According to PBEsol on HSE06 geometries, Va_Zn-Va_O in ZnO (charge +1, spin 1/2, about C1 symmetry, nucleus: Zn with 4 O at 1.93 to 1.99 Å, 1.99 Å from the atom with the most spin) (remark: the isotropic part lacks core polarization) has an isotropic ⁶⁷Zn hyperfine coupling a of -14.2 MHz and an axial ⁶⁷Zn hyperfine coupling b (A∥ = a + 2b) of -2.25 MHz.

According to B3LYP-D4/C-PCM with no outer waters, the [Hf(C4H4O6)(H2O)6]²⁺ complex in water (square antiprismatic, singlet, ligand bound by 1 alcohol O and 1 carboxyl O, protonated at alcohol O and carboxyl O; ligand, in any protonation state: L-tartrate) has a O-H bond length of the most positive H of 0.972 Å, a zero-point energy of 640.1 kJ/mol and a coordination number of Hf of 8.

According to LDA on r²SCAN+rVV10 geometries, an isolated slab with 4 metal-atom layers built from bulk P42/nmc ZrO2 in the (001) orientation (H2O adsorbed on both surfaces at 2 per 26 Å² each, indexed to lattice parameters 3.6, 3.6 and 5.2 Å) (remark: the same calculation in r2SCAN+rVV10 missed its lab check; the film left that phase as it relaxed, and what it became depends on the search) has an energy change from the bare film (per H2O taken up, negative if favorable) of -1.878 eV.

At the RPBE//rev-vdW-DF2 level, (CH3)3CN(ads) → CH3C(CH2)(CH3)N(ads) + H(ads) on Mo(110) at a Cl precoverage of 7.1 nm⁻² (surface cell area 1.12 nm²) (remark: not checked against measurements; the layer rearranges into a higher form than its reference, and a lower one may exist) shows a reaction energy (each species adsorbed separately) of 0.69 eV.

According to DFT (r2SCAN), C/AuAl2(110) (fluorite structure, 1 adatom/cell) (slab supercell with a 153 Å² surface area per side) (remark: the bare face reconstructs in this cell) has a mean Al-C bond length between added atoms and the substrate of 2.08 Å.

According to HSE06 on r²SCAN geometries, a Zn atom (bonded to 4 O; 2.68 Å from the defect) at an O vacancy holding two H (charge +2; as one H on metal and a hydroxyl; the missing O was bonded to 2 Ga and 1 Zn; nearest metals Ga at 1.7 Å, Ga at 2.1 Å, Zn at 2.2 Å, Zn at 3.3 Å and Zn at 3.5 Å) in amorphous gallium-zinc oxide (1:1 Ga:Zn) (remark: such values missed their lab check; a learned potential made the glass) has a quadrupole coupling C_Q of ⁶⁷Zn of -24.8 MHz.

According to DFT (r2SCAN), an O atom (bonded to 1 In and 3 Zn; 2.62 Å from the defect) at an O vacancy holding two H (charge +2; as one H on metal and a hydroxyl; the missing O was bonded to 1 Ga and 3 Zn; nearest metals Ga at 1.7 Å, Zn at 2.1 Å, Zn at 2.2 Å, Zn at 2.7 Å and Ga at 3.0 Å) in In-Ga-Zn oxide (amorphous, 1:3:2 metal atomic ratio) (remark: not checked against measurements; a learned potential made the glass; includes a lasting rearrangement of the glass; without the cell's charged background, about 0.2 eV higher per unit of positive charge; with the core hole its sign may differ) has an initial-state O 1s binding-energy shift (relative to its element's mean in the defect-free film) of -0.08 eV and an initial-state O 1s binding-energy shift (relative to the same atom without the defect) of 0.64 eV.

At the CCSD(T)//ωB97X-D3(BJ) level, the WF2Cl + Cl⁺ + 2e⁻ channel in the electron ionization of gas-phase WF2Cl2 (remark: not checked against measurements) shows a thermochemical threshold energy at 0 K of 16.52 eV.

At the HSE06 (partly with r²SCAN force constants) + T-matrix and Boltzmann transport level, Al_Ga in GaN (isotropic average, with 1e20 neutral defects per cm³) (remark: the same calculation in r2SCAN missed its lab check) shows a lattice thermal conductivity at 300 K (with only the defect's mass change) of 180 W/(m K) and a lattice thermal conductivity at 300 K (with only the defect's force-constant change) of 230 W/(m K).

At the r²SCAN + a Boltzmann size-effect model level, Pt2CdZn (P4/mmm) ((111) top surface, current in that plane and perpendicular to [1-10], single crystal with fully diffuse surfaces) (remark: not checked against measurements; its bulk resistivity comes from a calculation that missed its lab check) shows a square-wire resistivity at 295 K (5 nm wide) of 21.3 μΩ cm, a square-wire resistivity at 295 K (10 nm wide) of 12.1 μΩ cm and a square-wire resistivity at 295 K (20 nm wide) of 7.45 μΩ cm.

According to B2GP-PLYP-D3(BJ)//ωB97X-D3(BJ), the gas-phase dissociation Li(dmae) → Li + dmae (dmae: 2-dimethylaminoethoxo) (remark: not checked against measurements) has a bond dissociation energy at 0 K of 4.33 eV.

According to RPBE//rev-vdW-DF2, the reaction CH3NH* → CH2NH* + H* on N/Ti-terminated TiN(100) (remark: not checked against measurements) has a reaction energy (each species adsorbed separately) of 1.12 eV.

According to rev-vdW-DF2//r²SCAN+rVV10, adsorbed WF6 on an unsupported WSe2 monolayer (molecular adsorbate, areal density 0.66 nm⁻²) (remark: not checked against measurements; the gap nearly closes, so it's sensitive to the cell and method) has an adsorption energy (negative if bound) of -0.23 eV.

At the HSE06 on r²SCAN geometries level, an H atom (neighbours Ga at 1.69 Å (which has 4 O), In at 1.98 Å (5 O); nearest O at 2.54 and 2.57 Å) at an O vacancy holding one H (charge +1; as H on metal; the missing O was bonded to 1 In and 3 Ga; nearest metals Ga at 2.0 Å, In at 2.3 Å, Ga at 2.4 Å, Ga at 2.9 Å and In at 3.6 Å) in amorphous In-Ga oxide (In:Ga = 1:5) (remark: such values missed their lab check, which had only other elements; a learned potential made the glass) shows a quadrupole coupling C_Q of ²H of 0.081 MHz and a field-gradient asymmetry η of 0.03.

At the binary-encounter-Bethe (BEB) theory on Hartree-Fock orbitals with an ωB97M-V threshold level, gaseous NbOF (name: fluorooxoniobium) (remark: not checked against measurements; Hartree-Fock's electronic state may differ from DFT's) shows a peak total electron-impact ionization cross section of 6.72 Å² and an electron energy at the peak of the ionization cross section of 90 eV.

At the DFT (r2SCAN) level, TiSi2 (Fddd) (C54 structure, axes b < a < c, in compression along [010], other stresses relaxed) (remark: past the first instability in r2SCAN) shows a volume change (at 14% compressive strain) of -7.6 %, a volume change (at 14.6% compressive strain) of -7.3 %, a volume change (at 15.3% compressive strain) of -7.1 %, a volume change (at 15.6% compressive strain) of -6.9 % and a volume change (at 16% compressive strain) of -6.4 %.

At the RPBE level, the Σ9 (221)[1-10] symmetric tilt boundary in fcc Au (remark: not checked against measurements) shows a work of separation of 0.94 J/m².

At the PBEsol ΔSCF on r²SCAN+rVV10 geometries level, a surface O atom (bonded to 3 Al, and to In of the adsorbate; 0.2 Å below the adsorbate-free surface's top heavy atom; one of 3 alike) beside reacted InMe3 (split into CH3In (on O) and 2 × CH3 (on Al)) on pristine α-Al2O3(0001) (coverage 0.73 × 10¹⁴ cm⁻²) (remark: its lab check passed, but had no case like this; other products may be lower) shows a core-level O 1s binding energy (from the vacuum level of the adsorbate-free surface, calibrated to one measured line) of 535.96 eV and a core-level O 1s binding-energy shift (relative to the substrate's own line) of 0.49 eV.

According to DD-PBE0, H at an interstitial site in amorphous In-Ga oxide (In:Ga = 1:2 at. ratio) (N = 180 atoms, sample 4, EF − E_CBM = 0, with respect to ½H2) (remark: a learned potential made the glass; not checked against measurements; includes a lasting rearrangement of the glass) has a formation energy at the most stable site (charge -1, as a hydroxyl beside two trapped electrons) of -0.41 eV.

According to PBE0-D3(BJ), gaseous AlMe2(tBu) has a dipole moment of 0.26 D, a HOMO energy of -6.57 eV, a theoretical HOMO-LUMO gap of 6.04 eV, a zero-point energy of 500.9 kJ/mol, a standard entropy at 298 K of 452 J/(mol K) and a harmonic wavenumber of the strongest infrared band of 2990 cm-1.

According to DFT (r2SCAN), a Ga atom (bonded to 4 O; 2.43 Å from the defect) at interstitial H (charge -1; as a hydroxyl; nearest metals Ga at 2.4 Å, In at 2.5 Å, In at 2.6 Å, Zn at 2.7 Å and In at 3.0 Å) in In-Ga-Zn oxide (amorphous, 2:1:1 metal atomic ratio) (remark: such values missed their lab check; a learned potential made the glass; it may ionize in a larger cell; metals trap two of the electrons, and in HSE06 such forms are almost never as stable as charge +1) has a quadrupole coupling C_Q of ⁷¹Ga of 13.4 MHz and a field-gradient asymmetry η of 0.85.

According to r²SCAN-D4/SMD//B3LYP-D4, F⁻-induced Si-Ge bond rupture with NH4⁺ present in the SiH2(GeH3)-GeH3 cluster model of SiGe in aqueous media (1 M pre-complexed etchant, +3 explicit H2O, direct reaction, no adduct formed) (remark: this method missed its lab check; rough, as its top isn't a saddle; a lower path may exist; ωB97M-V's barriers for Ge and SiGe are far above those from measured etch rates) has a Gibbs energy barrier at 25 °C (largest rise from the reactants or any minimum reached first) of 102.7 kJ/mol and a log10 of the Eyring rate per bond in s⁻¹ (25 °C, 1 mol/L of preassociated etchant) of -5.2.

According to PBE0-D3(BJ)/SMD//B3LYP-D4, the aqueous cleavage of the Si-Si bond of SiH(SiH3)F-SiH3 (a cluster model of silicon) by OH⁻ (3 further explicit waters, etchant at 1 mol/L, associative path) (remark: this method missed its lab check; the change with temperature is unreliable; rough, as its top isn't a saddle) has a log10 of the Eyring rate per bond in s⁻¹ (80 °C, 1 mol/L of etchant) of 5.7.

According to scalar-relativistic r²SCAN, the lithium–beryllium neutral-atom pair in isolation (interaction energy as a fraction of the bare internuclear repulsion, lowest state identified) (remark: not checked against measurements) has a screening function (1.2 Å apart) of 0.0375, a screening function (1.3 Å apart) of 0.0313, a screening function (1.4 Å apart) of 0.0248, a screening function (1.5 Å apart) of 0.0189, a screening function (1.6 Å apart) of 0.0137 and a screening function (1.8 Å apart) of 0.00600.

According to LDA on PBEsol geometries, amorphous solid W5Si3 (quenched from the melt) (remark: a learned potential made the glass) has a density of states at the Fermi level of 0.56 states/(eV atom) and an energy above the I4/mcm crystal of 0.293 eV/atom.

According to r²SCAN+rVV10, wurtzite GaN with Gd on 33.3% of the cation sites ((0001) film at 0% biaxial strain, one quasi-random Ga32Gd16N48 cell) has a mean Born effective charge of Ga (perpendicular to c) of 2.73 e, a mean Born effective charge of Ga (along c) of 2.80 e, a mean Born effective charge of Gd (perpendicular to c) of 3.21 e, a mean Born effective charge of Gd (along c) of 3.46 e, a mean Born effective charge of N (perpendicular to c) of -2.89 e and a mean Born effective charge of N (along c) of -3.02 e.

At the ωB97M-V//r²SCAN+rVV10 level, the reaction O-H* + PCl3 → O-PCl2* + HCl on methylated amorphous SiO2 (a model of SiOCH), with 2.8 Si-CH3 and 1.4 OH per nm² (1.45 nm² cell) (remark: r2SCAN+rVV10 missed its lab check on barriers; one patch of a glass that a learned potential made; the slab may have a lower form) shows an activation barrier (from the adsorbed state) of 1.59 eV and a transition-state energy (relative to the separated reactants) of 1.01 eV.

At the DD-RSH-CAM level, Cl_S in 2H-MoS2 (P63/mmc) (remark: this method missed its lab check on levels) shows a zero phonon line (hole capture at charge 0) of 0.82 eV, a relaxation energy (hole capture at charge 0) of 0.30 eV, a mean phonon energy (hole capture at charge 0) of 28 meV, a lower bound on the Huang Rhys factor (hole capture at charge 0) of 10.5, a classical barrier to nonradiative capture (hole capture at charge 0) of 0.23 eV and an emission peak if radiative (hole capture at charge 0) of 0.53 eV.

According to ωB97X-D3(BJ), gaseous c-C4HF7⁻ (doublet, much stretched, anion of: heptafluorocyclobutane) has a zero-point energy of 1.392 eV.

At the DD-PBE0 on HSE06 geometries level, N_i-H_i in AlN (charge -1, spin 1/2, about Cs symmetry, nucleus: Al with 4 N at 1.76 to 1.92 Å, 1.76 Å from the atom with the most spin) (remark: this charge is never the stable one; the sign means little, as η is near 1) shows a quadrupole coupling eQVzz/h of ²⁷Al of 9.57 MHz.

According to RPBE on rescaled rev-vdW-DF2 geometries, subsurface O migration toward the (111) surface of Pd (1.7 at./nm² of O, subsurface-to-surface migration between the most stable sites, starting depth up to 2.15 Å) has an overall barrier (without zero-point energy) of 0.30 eV.

According to CCSD(T)//ωB97X-D3(BJ), the gas-phase ion-pair formation e⁻ + GaMe2(PH3) → GaMe(PH3)⁺ + CH3⁻ + e⁻ (remark: not checked against measurements) has a thermochemical threshold energy at 0 K of 8.53 eV.